Computed values

- orthorhombic tungsten(IV) telluride (No. 62): r2SCAN+D4 mass density 9.15 g cm⁻³, Fermi-level density of states 0.13 per eV per atom; vs experiment: WTe2 (Pmn21): density 9.43 g/cm³
- BeAlGe2AsTe (P3m1): r2SCAN+rVV10 net magnetic moment μ 0.0 μB per atom